[r2SCAN+rVV10] Ca2In2S5, atomically thin sheet, two stacked monolayers, same orientation, sulfur above deeper-lying sulfur: adhesion energy between the two layers = 0.250 J/m2
[r2SCAN+D4] Po2Bi2S, atomically thin sheet, parallel bilayer, Po-on-Bi stacking: adhesion energy between the two layers = 0.266 J/m2
[rVV10] boron monoselenide (BSe), atomically thin sheet, 2L, θ = 180°, Se-over-hollow registry: adhesion energy between the two layers = 0.334 J/m2
[MACE-MPA-0+D3(BJ) (machine-learned potential)] VSe2H, atomically thin sheet, bilayer, 0° twist, Se atop Se: adhesion energy between the two layers = 0.432 J/m2
[PET-MAD-S 1.6+D3(BJ) (machine-learned potential)] Ag2BrI, sheet, two layers, turned 180°, I over a hollow: adhesion energy between the two layers = 0.237 J/m2
[r2SCAN+D3(BJ)] Sc2Se3, sheet, two layers, parallel, Se over Se: adhesion energy between the two layers = 0.219 J/m2
[SCAN+rVV10] PbAt2, atomically thin sheet, 180°-twisted bilayer, At-on-At stacking: adhesion energy between the two layers = 0.108 J/m2
[MACE-MPA-0+D3(BJ) (machine-learned potential)] InGaSe2, sheet, two layers, parallel, Se over Se: adhesion energy between the two layers = 0.160 J/m2